DFT results

formula & space group & system & theory & remark & result \\
\hline
Mg$_{2}$Sc$_{6}$O & #225 & Li$_{\mathrm{Mg}}$ defect, 1 in 8 & DFT-r2SCAN & - & substitution energy 0.86 eV \\
LaYBiTe & #160 & v$_{\mathrm{Y}}^{0}$ defect, 52-atom cell, from the pure elements & DFT-HSE06 & doubtful: it includes the strain energy of another functional's geometry & formation energy 1.80 eV \\
L12 Pt3In & Pm-3m & Ga substituting for Pt, 1 in 24 & r2SCAN+SOC & doubtful: it includes the strain energy of another functional's geometry & substitution energy -0.80 eV \\
AgSn$_{2}$Bi & #11 & - & DFT-r2SCAN & - & density of states within about 0.4 eV of the Fermi level 0.431 states/eV per atom \\
Pt$_{2}$In$_{3}$ & #164 & - & DFT-PBEsol & - & density of states within about 0.4 eV of the Fermi level 0.242 states/eV per atom \\
BaMg$_{2}$AuSi & #107 & - & r2SCAN+rVV10 & - & theoretical band gap 0.00 eV \\
Hf3Ti3Ge2Si & P-62m & - & DFT-PBEsol & - & volume 17.1 Å³/atom \\
RhTe$_{6}$Cl$_{3}$ & #167 & S$_{\mathrm{Cl}}$ defect, 1 in 12 & DFT (LDA) & doubtful & net spin moment of the cell 0.024 μB; largest spin moment on one atom 0.002 μB \\
Ti$_{6}$In$_{2}$N & #164 & - & DFT-HSE06 & - & theoretical band gap 0.00 eV \\
VCr & Cmmm & (010) surface, 6.2 Å film & DFT-PBEsol & - & work function 4.96 eV \\
Y$_{5}$AgZn$_{2}$ & #69 & Lu$_{\mathrm{Y}}$ defect (15-fold site), 1 in 20 & DFT-r2SCAN & - & density of states within about 0.4 eV of the Fermi level 1.030 states/eV per atom \\
hawleyite (CdS) & - & Pd$_{\mathrm{Cd}}$ defect, 1 in 16 & DFT-r2SCAN & - & substitution energy 2.65 eV \\
Zr$_{2}$Pd$_{2}$AlSb & #122 & - & DFT-PBEsol & - & volume 20.2 Å³/atom \\
AgIn$_{2}$SbTe$_{2}$ & #36 & - & MS1 & doubtful: the gap is so narrow that the bands may be crossed or inverted & theoretical smallest direct gap 0.246 eV \\
MgO & #225 & Cr$_{\mathrm{Mg}}$ defect, 1 in 27 & DFT-HSE06 & - & theoretical gap between filled and empty levels 2.899 eV; net spin moment of the cell 4 μB; largest spin moment on one atom 3.347 μB \\
BaCuGa2 & Cmcm & - & DFT-PBEsol & - & lattice constant a 4.105 Å; lattice constant b 12.10 Å; lattice constant c 7.094 Å; density 6.412 g/cm³; mean distance to the nearest neighbour 2.683 Å; shortest distance between two atoms 2.472 Å \\
Mg$_{3}$RhPd$_{2}$Ga$_{3}$ & #189 & Sn$_{\mathrm{Mg}}$ defect, 1 in 9 & PET-OMat-S (machine-learned potential) & - & substitution energy 0.50 eV \\
ThK2F6 & No. 189 & Ba incorporated on the K sublattice (Ba_K), sublattice concentration 1/12 & DFT-r2SCAN & - & theoretical widest gap near the Fermi level 7.248 eV; theoretical gap between filled and empty levels 0.000 eV \\
SnGeSi5C3 & Cm & - & DFT-r2SCAN & - & volume 15.2 Å³/atom \\
Rb$_{2}$FeSe$_{2}$O$_{6}$ & #166 & Fe$_{\mathrm{Se}}^{0}$ defect, 44-atom cell, from the pure elements & DFT-r2SCAN & - & formation energy -0.78 eV \\
MgPt2In & I4/mmm & (100) surface, 6.2 Å film & DFT-PBEsol & - & surface energy 1.37 J/m2 \\
Ta$_{5}$Mo$_{2}$ & - & (001) thin film, about 14 Å thick ({310} on the underlying cubic axes), with Hf for the outermost Ta & DFT-r2SCAN & - & density of states within about 0.2 eV of the Fermi level 0.986 states/eV per atom \\
C38-type MnAlGe & - & Ga$_{\mathrm{Al}}$ defect, 1 in 8 & DFT-r2SCAN & - & lattice constant a 3.867 Å; lattice constant c 5.964 Å; mean distance from the doped site to its 9 nearest neighbours 2.671 Å; change in volume per atom 0.276 % \\
Hf$_{2}$SnSSe$_{5}$ & #8 & atomically thin sheet, 2 layers & SCAN+rVV10 & - & ionization potential 6.19 eV \\
NaNiO$_{6}$I & #149 & (11-20) face, 9.9 Å film & r2SCAN+rVV10 & - & ionization potential 7.29 eV \\
TiTaO$_{4}$ & #13 & (010) face, 11.3 Å film & DFT-PBEsol & - & work function 4.11 eV \\
FePd$_{8}$CuNi & #8 & - & EAM (force field) & - & volume 14.0 Å³/atom \\
LaPdSi & #194 & (11-20) face, 8.4 Å film & DFT-PBEsol & - & theoretical band gap 0.00 eV \\
ZrTeSe$_{4}$ & #10 & atomically thin sheet, 1 layer & DFT (LDA) & - & cleavage energy 0.27 J/m2 \\
Ga$_{2}$AlBAs$_{4}$ & #8 & - & DFT-PBEsol & - & formation energy -0.16 eV/atom \\
GeSiO$_{4}$ & #14 & v$_{\mathrm{Ge}}^{0}$ defect, 36-atom cell, from the pure elements & MACE-MPA-0+D3(BJ) (machine-learned potential) & - & formation energy 10.96 eV \\
La$_{2}$Pd$_{3}$NiGa$_{2}$ & #156 & - & optB88-vdW & - & density of states within about 0.4 eV of the Fermi level 0.606 states/eV per atom \\